Computed values

Task: estimate the HSE06 result for C_O with added F near the a-Al2O3/a-InGaZnO4 interface (2.8 angstroms inside the InGaZnO4 (amorphous) from interface 1) (remark: one site in one model; shallow levels aren't counted; includes a wider rearrangement of the stack).
Answer: most stable defect charge state with the Fermi energy at the amorphous InGaZnO4 valence-band edge 4 e and charge state of lowest formation energy at the conduction band minimum of amorphous InGaZnO4 3 e

Task: estimate the TASK result for missing O atom near the interface of amorphous SiO2 with amorphous InGaZnO4, atomistic model 2 (at a depth of 5.7 Å in amorphous SiO2 from interface 2, 2-fold coordinated by Si) (remark: one site in one model; shallow levels aren't counted).
Answer: most stable defect charge state with the Fermi energy at the amorphous InGaZnO4 valence-band edge 2 e and charge state of lowest formation energy at the conduction band minimum of amorphous InGaZnO4 0.00 e